DFT results

| Compound | Space group | System | Functional | Remark | Result |
|---|---|---|---|---|---|
| WMnAl2O8 | Cmmm | Cd on the Al site (Cd_Al), 1 of 4 replaced | DFT-PBEsol | - | net spin magnetisation per cell 5 Bohr magnetons; largest on-site spin moment 2.384 Bohr magnetons |
| AlB3N2P2 | Cm | - | r²SCAN+D3(BJ) | - | onset of the high-absorption region (α ≥ 10/μm) 2.678 eV; reflectivity R(λ = 589 nm) 24.45 %; index of refraction n for 589 nm light 2.957; absorption index k at 589 nm 0.001; index of refraction n for 193 nm light 2.619; absorption index k at 193 nm 1.523 |
| NbZr4HfN6 | P3m1 | neutral N vacancy (V_N) (site 1 of 6), calculated in a cell of 36 atoms | DFT-HSE06 | - | average DOS within approximately ±0.4 eV of the Fermi level 0.294 states/eV per atom |
| Li4Ge2S5O | Cm | - | DFT-r2SCAN | - | ΔHf -1.12 eV/atom |
| AgSnBi | R-3m | - | DFT (LDA) | - | ΔHf 0.12 eV/atom |
| Ni5Fe2Cr | I4/mmm | neutral antisite Fe on the Cr sublattice (Fe_Cr), 32-atom cell, μi = μi(pure element) | PET-OMat-S (machine-learned potential) | - | defect formation energy -0.43 eV |
| TaPO5 | P4/nmm | As substituting for P, 1 in 8 | rev-vdW-DF2 | doubtful: it includes the strain energy of another functional's geometry | substitutional energy 4.40 eV |
| Pt2Ta2HfS10 | P-1 | As on the S site (As_S) (next to 1 Hf and 2 Ta), 1 of 20 replaced | r²SCAN+D3(BJ) | - | a 3.496 Å; lattice constant b 6.767 Å; unit-cell edge length c 13.28 Å; doped-site bond distance d_avg, averaged over the 3 nearest neighbours 2.570 Å; relative change in mean atomic volume 0.642 % |
| LaCoPoO6 | P312 | (11-20) surface, 10.4 Å film | DFT-PBEsol | - | ionization potential 5.64 eV |
| Sc2Y2CSb2 (100) surface | I4/mmm | t_film = 11.1 Å | HSEsol | - | calculated electronic band gap 0.00 eV |
| LiNi2P2 | I4/mmm | neutral Ni vacancy, 25-atom cell | r²SCAN+rVV10 | - | average DOS within approximately ±0.4 eV of the Fermi level 0.494 states/eV per atom |
| Rh2La2MgLiSi4 | C222 | - | MACE-MPA-0 (machine-learned potential) | - | ΔHf -0.75 eV/atom |
| ordered Ga0.75Al0.25P0.75Sb0.25 (11-20) surface | R3m | t_film = 7.9 Å | mBEEF | - | calculated electronic band gap 1.32 eV |
| Ni2TaP2 | - | (11-20)-cut slab, thickness: approx. 15 Å, indexing: ordered cell, substitution: Pt for outermost Ni | vdW-DF-C09 | - | average DOS within approximately ±0.2 eV of the Fermi level 0.559 states/eV per atom |
| Au2PtY | I-4m2 | neutral Pt vacancy (V_Pt), 36-atom cell, μi = μi(pure element) | DFT-r2SCAN | - | defect formation energy 1.34 eV |
| Ti2HfMoC4 | C2/m | (010) surface, 7.7 Å film | r²SCAN+SOC | doubtful: it includes the strain energy of another functional's geometry | surface formation energy 3.33 J m⁻² |
| In4PtSr | P2_1/m | neutral Pt vacancy (V_Pt), 24-atom cell, μi = μi(pure element) | SevenNet-l3i5 (machine-learned potential) | - | defect formation energy 1.69 eV |
| Pt7Rh2 | P-31m | - | r²SCAN+D3(BJ)-ATM | - | average DOS within approximately ±0.4 eV of the Fermi level 1.515 states/eV per atom |
| Sn2NiCu5 | Pmm2 | - | DFT-r2SCAN | - | mass density 9.276 g cm⁻³; average nearest-neighbor distance 2.604 Å; a 4.306 Å; lattice constant b 5.356 Å; unit-cell edge length c 4.764 Å; mean bond length at the Cu site for 12-fold coordination 2.686 Å |
| ordered Ta0.75Nb0.25W | Pmmm | neutral antisite Nb on the Ta sublattice (Nb_Ta) (site 1 of 2), calculated in a cell of 32 atoms | DFT-HSE06 | - | average DOS within approximately ±0.4 eV of the Fermi level 0.651 states/eV per atom |
| InScLi2Te4 | Fdd2 | - | PET-OMAD-S (machine-learned potential) | - | atomic volume 25.6 Å³ per atom |
| Hf3N | P6_322 | - | DFT-PBEsol | - | atomic volume 17.0 Å³ per atom |
| NbK2RbO4 | I-42m | - | DFT-PBEsol | doubtful | harmonic average of the effective mass of holes over crystal directions 3.727 m₀ |
| Sn2Ca | - | (10-10)-cut slab, about 12 Å thick, with lead in place of the outermost tin | PBEsol+D3(BJ) | - | calculated electronic band gap 0.00 eV |